Computed values

Sr$_{3}$Ga$_{2}$Cu$_{2}$O$_{5}$Se$_{2}$ (I4/mmm); SevenNet-l3i5 (machine-learned potential); bulk modulus K 83 GPa
MoCo$_{7}$ (Pmmm), in the unit cell of FeCo$_{7}$; DFT (r2SCAN); magnetization M 1.5 Bohr magnetons per atom
ordered Cd$_{0.125}$Zn$_{0.875}$Te (P3m1); hybrid DFT (HSE06); calculated VBM–CBM gap 1.9 eV
Ti5Ta4Ir (P4/mmm); MACE-MPA-0 (machine-learned potential); second-order elastic constant C$_{44}$ 46.71 GPa; Poisson's ratio from the Hill-averaged bulk and shear moduli 0.410
MnCoNi$_{14}$ (Amm2); DFT (r2SCAN); longest Co bond length in the first coordination shell 2.492 Å
ordered MoSn$_{0.5}$Si$_{0.5}$ (R3m); DFT (r2SCAN); E$_{f}$ 0.3 eV per atom
ScAlBr$_{6}$ (Fm-3m); DFT (r2SCAN); E$_{f}$ -1.5 eV per atom
LaTaO$_{4}$ (Pbca), (001) in-plane biaxial strain of +1.2%; DFT (r2SCAN); calculated VBM–CBM gap 3.3 eV
Ni$_{2}$CoIn$_{2}$ (P3m1); DFT (r2SCAN); magnetization M 0.4 Bohr magnetons per atom
Ni4Ag5 (I4/mmm), on the lattice of Ni4Cu5; DFT-PBEsol; bulk modulus K 486 GPa
LiHfIrGe (F-43m); WC; calculated lowest direct band-gap energy E$_{dir}$ 1.501 eV
RbNaRuF6 (P312); DFT (r2SCAN); cell volume per atom 18 Å^3/atom
Mg$_{2}$Co$_{3}$Ga (R-3m); DFT-PBEsol; bulk modulus K 125 GPa
AgNiSn (F-43m); DFT (r2SCAN); E$_{f}$ 0.0 eV per atom
Ni$_{3}$InSn$_{3}$ (Cm); MACE-MPA-0 (machine-learned potential) (remark: without LO-TO splitting); maximum zone-center phonon frequency (no LO-TO splitting) 227 cm-1
NbMoIr6 (P-6m2), +0.8% uniaxial strain along [1-100]; DFT-PBEsol; cell volume per atom 14 Å^3/atom
HgMg4O5 (I4/mmm); mTASK; near-Fermi-level density of states (DOS, window half-width ≈ 0.2 eV) 0.035 states/eV per atom
C$_{18}$H$_{12}$N$_{2}$S$_{2}$ (C2); GLLB-SC (remark: doubtful); directional harmonic mean hole mass ⟨1/m$_{h}$*⟩⁻¹ 2.737 mₑ
V$_{2}$CSb (P6$_{3}$/mmc), (0001) in-plane biaxial strain of +3%; DFT-PBEsol; cell volume per atom 14 Å^3/atom
LaOs$_{2}$Zn$_{2}$C (P4/mmm); DFT-PBEsol; near-Fermi-level density of states (DOS, window half-width ≈ 0.2 eV) 0.546 states/eV per atom
hexagonal perovskite barium nickelate, +2% (0001) biaxial strain; DFT (r2SCAN) (remark: doubtful); directional harmonic mean hole mass ⟨1/m$_{h}$*⟩⁻¹ 2.359 mₑ
Nb$_{5}$W$_{4}$ (P-3m1); PET-OMat-S (machine-learned potential); G$_{Hill}$ 51.97 GPa; modulus of elasticity (Hill average) 144.4 GPa; second-order elastic constant C$_{11}$ 281.7 GPa; second-order elastic constant C$_{12}$ 179.5 GPa; second-order elastic constant C$_{13}$ 189.6 GPa; second-order elastic constant C$_{33}$ 280.8 GPa
AlFeO$_{3}$ (R3c); CHGNet 0.3.0 (machine-learned potential) (remark: not the ground state); lowest q = 0 optical phonon frequency ν$_{opt}$ (minus sign if imaginary) 169.6 cm-1
Cd2PtO4 (Cmmm), on the lattice of Ca2PtO4; MACE-MPA-0 (machine-learned potential); bulk modulus K 102 GPa
FeBiO$_{4}$ (I4$_{1}$/a), 1.5 GPa; DFT-PBEsol; cell volume per atom 12 Å^3/atom
Cs$_{2}$Te$_{3}$ (Cmc2$_{1}$), under uniaxial strain of -1% in the [100] direction; AM05; directional harmonic mean hole mass ⟨1/m$_{h}$*⟩⁻¹ 1.135 mₑ
AgInTeSe (Cc), P1 site ordering, fraction of unlike pairs = 67%; DFT-PBEsol; cell volume per atom 30 Å^3/atom
V$_{8}$CrTa (C2/m); hybrid DFT (HSE06); calculated VBM–CBM gap 0.0 eV
La$_{4}$CoBi$_{2}$ (Cmmm); DFT (r2SCAN); mass per unit volume 7.922 g/cm^3; mean nearest-neighbour (NN) spacing 2.922 Å; unit cell dimension a 5.211 Å; cell length b 17.07 Å; unit cell dimension c 4.866 Å; minimum nearest-neighbour distance for Bi 3.537 Å
CaPtO$_{3}$ (P6$_{3}$mc); GW (G0W0 from r²SCAN); calculated lowest direct band-gap energy E$_{dir}$ 4.111 eV
MgBiF$_{6}$ (R-3m), 8 GPa; DFT-PBEsol; calculated VBM–CBM gap 0.0 eV
Ni$_{3}$AuCu$_{2}$Sb$_{2}$ (Amm2); DFT-PBEsol; cell volume per atom 14 Å^3/atom